DFT results

Rb2AlF5 (rubidium pentafluoroaluminate) (P4/mmm, tetragonal) was studied in rev-vdW-DF2, where its crystal density equals 3.35 g/cm³ and its energy relative to competing phases equals 4 meV/atom. Within r2SCAN+rVV10, Li2TiAs2 (P-3m1, trigonal) is found to have a crystal density of 4.16 g/cm³, an energy relative to competing phases of 36 meV/atom, an atomisation energy per atom of 3.69 eV atom⁻¹ and a density of states at the Fermi level of 0.18 per eV per atom. Within r²SCAN, KMgP (P4/nmm, tetragonal) is found to have a crystal density of 2.10 g/cm³, an energy relative to competing phases of -168 meV/atom and an atomisation energy per atom of 2.80 eV atom⁻¹. Within r2SCAN+rVV10, Ca3CdTe4 (P-43m, cubic) is found to have a crystal density of 3.73 g/cm³, an energy relative to competing phases of 275 meV/atom and an atomisation energy per atom of 3.55 eV atom⁻¹. Within r²SCAN, BaGe4O9 (barium tetragermanate) (P321, trigonal) is found to have a crystal density of 5.10 g/cm³, an energy relative to competing phases of -35 meV/atom and an atomisation energy per atom of 5.18 eV atom⁻¹. In experiments on BaGe4O9 (hexagonal), the density is 5.09 g/cm³. LaBi3Te6 (P21/m) was studied in r2SCAN+rVV10, where its crystal density equals 7.14 g/cm³, its energy relative to competing phases equals 27 meV/atom and its atomisation energy per atom equals 3.34 eV atom⁻¹. Within r²SCAN, Na2SrCl4 (Cmcm, orthorhombic) is found to have a crystal density of 2.63 g/cm³, an energy relative to competing phases of 26 meV/atom and an atomisation energy per atom of 3.70 eV atom⁻¹. Pr4O4(PO4)Cl (Pmn21, orthorhombic) was studied in r2SCAN+rVV10, where its crystal density equals 5.67 g/cm³ and its energy relative to competing phases equals 11 meV/atom. Within r2SCAN+rVV10, ZnGa2GeN4 (Pmn21) is found to have a crystal density of 6.11 g/cm³, an energy relative to competing phases of -1 meV/atom and an atomisation energy per atom of 4.40 eV atom⁻¹. Ta3O8 (Pmma, orthorhombic) was studied in r²SCAN, where its crystal density equals 7.54 g/cm³, its energy relative to competing phases equals 91 meV/atom, its atomisation energy per atom equals 7.10 eV atom⁻¹ and its density of states at the Fermi level equals 0.24 per eV per atom. Within r²SCAN, Ag2CdSiSe3S (Pc, monoclinic) is found to have a crystal density of 5.22 g/cm³, an energy relative to competing phases of 11 meV/atom and an atomisation energy per atom of 3.24 eV atom⁻¹. Within r2SCAN+U+rVV10, Ca2MgCl6 (C2/m) is found to have a crystal density of 2.28 g/cm³ and an energy relative to competing phases of 39 meV/atom. Within r²SCAN, rock-salt ZrSe is found to have a crystal density of 6.89 g/cm³, an energy relative to competing phases of 388 meV/atom, an atomisation energy per atom of 5.27 eV atom⁻¹ and a density of states at the Fermi level of 0.77 per eV per atom. Within r²SCAN, Sc5Bi4Se (I4/mmm, tetragonal) is found to have a crystal density of 7.32 g/cm³, an energy relative to competing phases of 43 meV/atom, an atomisation energy per atom of 4.18 eV atom⁻¹ and a density of states at the Fermi level of 0.29 per eV per atom. PdAg2S (Cmcm, orthorhombic) was studied in r2SCAN+rVV10, where its crystal density equals 8.65 g/cm³, its energy relative to competing phases equals 43 meV/atom, its atomisation energy per atom equals 3.64 eV atom⁻¹ and its density of states at the Fermi level equals 0.11 per eV per atom. Within HSE06, CsPrCdTe3 (Cmcm, orthorhombic) is found to have a crystal density of 5.24 g/cm³ and an energy relative to competing phases of -12 meV/atom. Experimentally, CsPrCdTe3 (Cmcm) has a density of 5.515 g/cm³ (orthorhombic, calculated from X-ray cell). Ag3AuO2 (R-3m, rhombohedral) was studied in r²SCAN, where its crystal density equals 8.61 g/cm³, its energy relative to competing phases equals 21 meV/atom and its atomisation energy per atom equals 3.10 eV atom⁻¹. Within r²SCAN, Zr8Sn (I4/mmm, tetragonal) is found to have a crystal density of 6.83 g/cm³, an energy relative to competing phases of 33 meV/atom, an atomisation energy per atom of 5.57 eV atom⁻¹ and a density of states at the Fermi level of 0.99 per eV per atom. AgAuTe (P21/c, monoclinic) was studied in r²SCAN, where its crystal density equals 9.39 g/cm³, its energy relative to competing phases equals 3 meV/atom, its atomisation energy per atom equals 2.95 eV atom⁻¹ and its density of states at the Fermi level equals 0.09 per eV per atom. Sn2Sb2Se5 (P-3m1) was studied in r2SCAN+rVV10, where its crystal density equals 5.98 g/cm³, its energy relative to competing phases equals 30 meV/atom and its atomisation energy per atom equals 3.24 eV atom⁻¹. Within HSE06, Ca2ZnAsN (Fmmm) is found to have a crystal density of 4.23 g/cm³ and an energy relative to competing phases of 62 meV/atom. ZnTaO3 (P-31m, trigonal) was studied in r²SCAN, where its crystal density equals 6.28 g/cm³, its energy relative to competing phases equals 119 meV/atom and its atomisation energy per atom equals 5.98 eV atom⁻¹. Within r²SCAN, monoclinic Gd2MoO6 is found to have a crystal density of 7.06 g/cm³, an energy relative to competing phases of -51 meV/atom and an atomisation energy per atom of 6.56 eV atom⁻¹. ZrNbTe4 (C2/m) was studied in rev-vdW-DF2, where its crystal density equals 6.90 g/cm³, its energy relative to competing phases equals 42 meV/atom and its density of states at the Fermi level equals 0.59 per eV per atom.